Calculated properties

- Br-terminated Si(100)-(2×1) (one Br per dimer atom), etch step (*Si)2(*SiBr)SiBr + H2O(g) → (*Si)2(*SiBr)Si(OH) + HBr(g) (H2O replacing Br), 1.18 nm² supercell: RPBE//r2SCAN+rVV10 (remark: not checked against measurements) ΔE<sub>ads</sub> prior to reaction (< 0 when bound) 0.41 eV, reaction energy from separated reactants to separated products -0.02 eV, final-state energy relative to the separated reactants (products still adsorbed) 0.00 eV, desorption energy E<sub>des</sub> of the volatile product -0.02 eV
- α-cristobalite SiO<sub>2</sub>(101) with 4.9 Q3 silanols (single Si-OH) per nm², reaction O-Fe(C5H5)* + HCOOH → O-Fe(O2CH)* + CpH (co-reactant's ligand exchange; following O-H* + FeCp2 → O-Fe(C5H5)* + CpH; the grafted Fe is bonded to one O and one OH of the surface), surface cell area 1.63 nm²: RPBE//r2SCAN+rVV10 (remark: not checked against measurements) adsorption energy of the reactant before it reacts (negative values mean binding) -0.08 eV, reaction energy from separated reactants to separated products -0.30 eV, reaction energy excluding product desorption (separated reactants to adsorbed products) -0.15 eV, desorption energy of the gas-phase product -0.15 eV
- Ge(001)-(2×1):H surface, apart from the reacting sites, reaction GeH3CH3(g) → GeH2CH3* + H* (dissociative adsorption) at the two atoms of one dimer (bare Ge and bare Ge), surface cell area 2.56 nm²: RPBE//r2SCAN+rVV10 (remark: not checked against measurements) adsorption energy of the reactant before it reacts (negative values mean binding) 0.16 eV, product energy referenced to the separated reactants -1.06 eV
- amorphous Si<sub>3</sub>N<sub>4</sub> with NH<sub>2</sub> and NH surface densities of 4.3 and 4.3 nm⁻², etch step (*N)2(*NH)Si(OH) + H2O(g) → (*N)(*NH)Si(OH)2 + *NH (H2O breaking the Si-N back bond (to *N), with a neighbouring group of the surface as the proton's relay), cleavage of the 1.86 Å bond of the Si initially coordinated by O at 1.64 Å and N at 1.71, 1.79 and 1.86 Å, cell area 1.16 nm²: RPBE//r2SCAN+rVV10 (remark: not checked against measurements; one patch of a glass that a learned potential made; one site of one small amorphous model; the surface is metastable, as it has a lower form) ΔE<sub>ads</sub> prior to reaction (< 0 when bound) -0.23 eV